First-principles data

r2SCAN predicts that C_i at the asymmetric 22° GB (10 -9 -1 7)/(5 -11 6 7), hcp Ru (site ranked 53 of 101 from the most stable by a learned potential, 0.84 solute atoms per nm²) (remark: not checked against measurements) has a segregation energy from its most stable site in bulk Ru (negative if bound) of -0.82 eV.